Simulation summary

At the r²SCAN level, orthorhombic NdNiGa2 (Cmmm, no. 65) shows a N(EF) of 0.56 per eV per atom.
At the r²SCAN level, hexagonal Ti5AlSb3 (P63/mcm, no. 193) shows a N(EF) of 0.59 per eV per atom.
At the r²SCAN level, rhombohedral BaPt2Cu (R-3m, no. 166) shows a N(EF) of 0.53 per eV per atom.
At the r²SCAN level, Zr5Si2Se2 (Cmce) shows a N(EF) of 0.39 per eV per atom.
According to r²SCAN, tetragonal La2PtZn3Al4 (P-4m2, no. 115) has a N(EF) of 0.40 per eV per atom.
At the r²SCAN level, rhombohedral Y2Pd2Zn15 (R-3m, no. 166) shows a N(EF) of 0.36 per eV per atom.
According to r²SCAN, orthorhombic Ta6MnRu5 (Immm, no. 71) has a N(EF) of 0.66 per eV per atom.
At the r²SCAN level, tetragonal Y3Pd12Sn (P4/mmm, no. 123) shows a N(EF) of 0.29 per eV per atom.